* antimony sitting on arsenic or phosphorus sites where the In0.5Al0.5As layer meets the underlying InP(001), 2D concentration of 1.43×10¹⁴ atoms per cm²: r2SCAN energy to transfer the dopant from the InP interior to the interface -0.02 eV, energy to transfer the dopant from the In0.5Al0.5As interior to the interface -0.06 eV, E(dopant in In0.5Al0.5As) − E(dopant in InP) 0.04 eV, shift in band alignment of In0.5Al0.5As with respect to InP -0.01 eV
* phosphorus occupying the germanium site at the interface of GaAs grown on (001)-oriented germanium, 2D concentration of 0.78×10¹⁴ atoms per cm²: r2SCAN E(impurity at interface) − E(impurity in bulk Ge) -0.22 eV
* substitutional B on the Si site at the C54-TiSi2(311)/Si(111) interface, 2D concentration of 1.3×10¹⁴ atoms per cm²: r2SCAN (remark: another sort of site lies lower; a nearly equal site gives another shift; the contact is strongly strained; the reference site may not be converged; a lone dopant may differ; an idealized interface; this method failed its lab check) E(impurity at interface) − E(impurity in bulk Si) -0.74 eV, segregation energy from bulk C54-TiSi2 -1.63 eV, solution energy difference of the dopant, C54-TiSi2 minus Si 0.89 eV
* Cu as an interstitial at the interface of In0.25Ga0.75As on GaAs(001), 1.56×10¹⁴ per cm²: HSE06 energy to transfer the dopant from the GaAs interior to the interface -0.13 eV, energy to transfer the dopant from the In0.25Ga0.75As interior to the interface 0.11 eV, E(dopant in In0.25Ga0.75As) − E(dopant in GaAs) -0.24 eV
* Si0.5Ge0.5/Si(111) heterojunction with Cl incorporated interstitially at the interface, 2D concentration of 1.95×10¹⁴ atoms per cm²: r2SCAN (remark: the alloy is an ordered stand-in) E(impurity at interface) − E(impurity in bulk Si) -0.23 eV, energy to transfer the dopant from the Si0.5Ge0.5 interior to the interface 0.03 eV, impurity energy in bulk Si0.5Ge0.5 relative to bulk silicon -0.26 eV
* Be in place of Al, Ga or In at the interface of In0.5Al0.5P on In0.5Ga0.5P(001), 1.55×10¹⁴ per cm²: r2SCAN energy to transfer the dopant from the In0.5Ga0.5P interior to the interface 0.03 eV, energy to transfer the dopant from the In0.5Al0.5P interior to the interface -0.19 eV, E(dopant in In0.5Al0.5P) − E(dopant in In0.5Ga0.5P) 0.22 eV
* La in place of Ni at the interface of NiSi2(001) on Si(001), 0.84×10¹⁴ per cm²: r2SCAN (remark: another sort of site lies lower; an idealized interface; this method failed its lab check) energy to transfer the dopant from the NiSi2 interior to the interface -5.49 eV
* substitutional In on the Ge site at the TiGe2(010)/Ge(001) interface, 2D concentration of 1.24×10¹⁴ atoms per cm²: r2SCAN (remark: the contact is strongly strained; an idealized interface; this method failed its lab check) E(impurity at interface) − E(impurity in bulk Ge) -0.83 eV, energy to transfer the dopant from the TiGe2 interior to the interface -0.54 eV, impurity energy in bulk TiGe2 relative to bulk germanium -0.28 eV
* tin occupying the silicon site at the interface of GaP grown on (001)-oriented silicon, 2D concentration of 0.84×10¹⁴ atoms per cm²: r2SCAN E(impurity at interface) − E(impurity in bulk Si) -0.09 eV, band offset shift (GaP − Si) 0.01 eV
* P in place of Si at the interface of SiO2 on Si(110), abrupt model, 0.8×10¹⁴ per cm²: r2SCAN (remark: a nearly equal site gives another shift; an idealized interface; this method failed its lab check) E(impurity at interface) − E(impurity in bulk Si) 0.01 eV
* Ni impurity at the Pt site of the PtSi(001)/Si(001) heterointerface, 2D concentration of 0.84×10¹⁴ atoms per cm²: r2SCAN (remark: another sort of site lies lower; an idealized interface; this method failed its lab check) energy to transfer the dopant from the PtSi interior to the interface 0.01 eV
* nitrogen occupying the germanium site at the interface of GeO2 grown on (001)-oriented germanium, 2D concentration of 1.55×10¹⁴ atoms per cm²: HSE06 (remark: another sort of site lies lower; an idealized interface; this method failed its lab check) E(impurity at interface) − E(impurity in bulk Ge) -0.87 eV, dopant-induced potential step at the GeO2/Ge interface (positive when GeO2 bands rise relative to Ge) -0.03 eV
* S_Si substitutional impurity at the PtSi(001)∥Si(001) interface, 2D concentration of 0.84×10¹⁴ atoms per cm²: r2SCAN (remark: another sort of site lies lower; the reference site may not be converged; an idealized interface; this method failed its lab check) E(impurity at interface) − E(impurity in bulk Si) -2.09 eV, energy to transfer the dopant from the PtSi interior to the interface -2.56 eV, impurity energy in bulk PtSi relative to bulk silicon 0.47 eV
* As in place of Si at the interface of Sc3Si5(11-20) on Si(001), 0.56×10¹⁴ per cm²: r2SCAN (remark: an idealized interface; this method failed its lab check) E(impurity at interface) − E(impurity in bulk Si) -1.16 eV, energy to transfer the dopant from the Sc3Si5 interior to the interface -0.42 eV, dopant-induced shift of the electron Schottky barrier 0.04 eV
* interstitial H at the Al(001)/Ge(001) interface, 2D concentration of 1.55×10¹⁴ atoms per cm²: r2SCAN (remark: an idealized interface; this method failed its lab check) E(impurity at interface) − E(impurity in bulk Ge) -1.19 eV, E(impurity at interface) − E(impurity in bulk Al) -0.31 eV, impurity energy in bulk aluminum relative to bulk germanium -0.88 eV, dopant-induced shift of the electron Schottky barrier -0.02 eV
* Mg impurity on the Ga site at the interface between HfN(111) and GaN(0001), 2D concentration of 2.85×10¹⁴ atoms per cm²: HSE06 (remark: another sort of site lies lower; the reference site may not be converged; a lone dopant may differ; an idealized interface; the same calculation in r2SCAN failed its lab check on Si and Ge) energy to transfer the dopant from the GaN interior to the interface -1.60 eV
* interstitial sodium at the interface of germanium grown on (110)-oriented silicon, 2D concentration of 0.8×10¹⁴ atoms per cm²: r2SCAN E(impurity at interface) − E(impurity in bulk Si) -0.43 eV, E(impurity at interface) − E(impurity in bulk Ge) -0.01 eV
* substitutional N on the Si site at the TiSi(111)/Si(001) interface, 2D concentration of 1.12×10¹⁴ atoms per cm²: HSE06 (remark: another sort of site lies lower; the reference site may not be converged; an idealized interface; the same calculation in r2SCAN failed its lab check) energy to transfer the dopant from the TiSi interior to the interface -1.61 eV
* In_Si substitutional impurity at the NiSi2(001)∥Si(001) interface, 2D concentration of 1.69×10¹⁴ atoms per cm²: r2SCAN (remark: an idealized interface; this method failed its lab check) E(impurity at interface) − E(impurity in bulk Si) -0.73 eV, energy to transfer the dopant from the NiSi2 interior to the interface -0.21 eV, impurity energy in bulk NiSi2 relative to bulk silicon -0.53 eV, dopant-induced shift of the electron Schottky barrier -0.05 eV
* Cl in an interfacial interstitial site of the Ge-on-Si0.25Ge0.75(001) heterostructure, 2D concentration of 0.79×10¹⁴ atoms per cm²: r2SCAN (remark: another sort of site lies lower; the alloy is an ordered stand-in) energy to transfer the dopant from the Si0.25Ge0.75 interior to the interface 0.09 eV, E(impurity at interface) − E(impurity in bulk Ge) -0.18 eV
* P_Si substitutional impurity at the PtSi(001)∥Si(001) interface, 2D concentration of 0.84×10¹⁴ atoms per cm²: HSE06 (remark: the reference site may not be converged; an idealized interface; the same calculation in r2SCAN failed its lab check) E(impurity at interface) − E(impurity in bulk Si) -0.98 eV, energy to transfer the dopant from the PtSi interior to the interface -2.02 eV, impurity energy in bulk PtSi relative to bulk silicon 1.05 eV
* Al in place of Si at the interface of Pt2Si(001) on Si(001), 1.69×10¹⁴ per cm²: r2SCAN (remark: the contact is strongly strained; an idealized interface; this method failed its lab check) E(impurity at interface) − E(impurity in bulk Si) -1.29 eV, energy to transfer the dopant from the Pt2Si interior to the interface 0.04 eV, impurity energy in bulk Pt2Si relative to bulk silicon -1.34 eV
* O-on-As substitutional defect at the interface of Al0.5Ga0.5As on (001)-oriented GaAs, 2D concentration of 1.56×10¹⁴ atoms per cm²: HSE06 energy to transfer the dopant from the GaAs interior to the interface -1.07 eV, energy to transfer the dopant from the Al0.5Ga0.5As interior to the interface -0.01 eV, E(dopant in Al0.5Ga0.5As) − E(dopant in GaAs) -1.06 eV
* Cu_i at the SiO2/Si(110) interface (graded interface model), 2D concentration of 1.59×10¹⁴ atoms per cm²: r2SCAN (remark: another sort of site lies lower; a nearly equal site gives another shift; an idealized interface; this method failed its lab check) E(impurity at interface) − E(impurity in bulk Si) -0.05 eV
* GaP/Si(001) heterojunction with F incorporated interstitially at the interface, 2D concentration of 1.69×10¹⁴ atoms per cm²: r2SCAN E(impurity at interface) − E(impurity in bulk Si) -0.46 eV, energy to transfer the dopant from the GaP interior to the interface -0.53 eV, impurity energy in bulk GaP relative to bulk silicon 0.08 eV
* Zr impurity on the Ni site at the interface between NiSi0.5Ge0.5(010) and Si0.5Ge0.5(001), 2D concentration of 0.81×10¹⁴ atoms per cm²: r2SCAN (remark: another sort of site lies lower; an idealized interface; this method failed its lab check) energy to transfer the dopant from the NiSi0.5Ge0.5 interior to the interface -1.22 eV, dopant-induced shift of the electron Schottky barrier -0.08 eV
* Au(001) contact on β-Ga2O3(100) with O replaced by F at the interface, 2D concentration of 2.83×10¹⁴ atoms per cm²: HSE06 (remark: a lone dopant may differ; an idealized interface; the same calculation in r2SCAN failed its lab check on Si and Ge) segregation energy relative to bulk β-Ga2O3 -0.86 eV, dopant-induced shift of the electron Schottky barrier -0.13 eV
* nitrogen occupying the silicon site at the interface of GaP grown on (001)-oriented silicon, 2D concentration of 1.69×10¹⁴ atoms per cm²: HSE06 (remark: another sort of site lies lower) E(impurity at interface) − E(impurity in bulk Si) -0.55 eV, band offset shift (GaP − Si) -0.03 eV
* Pt in place of Au at the interface of Au(001) on β-Ga2O3(100), 2.83×10¹⁴ per cm²: r2SCAN (remark: an idealized interface; this method failed its lab check on Si and Ge) E(impurity at interface) − E(impurity in bulk Au) 0.07 eV, dopant-induced shift of the electron Schottky barrier 0.01 eV
* Al substituting for Si at the Si(001)/SiO2 interface (rough model), 2D concentration of 1.69×10¹⁴ atoms per cm²: HSE06 (remark: a nearly equal site gives another shift; an idealized interface; this method failed its lab check) E(impurity at interface) − E(impurity in bulk Si) -0.93 eV
* Pd in place of Ni at the interface of NiSi(101) on Si(111), 1.95×10¹⁴ per cm²: HSE06 (remark: a nearly equal site gives another shift; an idealized interface; the same calculation in r2SCAN failed its lab check) energy to transfer the dopant from the NiSi interior to the interface -0.12 eV, dopant-induced shift of the electron Schottky barrier -0.02 eV
* In in place of Ge or Si at the interface of Ti5Si3(0001) on Si0.5Ge0.5(111), 1.88×10¹⁴ per cm²: HSE06 (remark: another sort of site lies lower; the contact is strongly strained; an idealized interface; the same calculation in r2SCAN failed its lab check) energy to transfer the dopant from the Si0.5Ge0.5 interior to the interface -1.55 eV, energy to transfer the dopant from the Ti5Si3 interior to the interface -1.82 eV, E(dopant in Ti5Si3) − E(dopant in Si0.5Ge0.5) 0.27 eV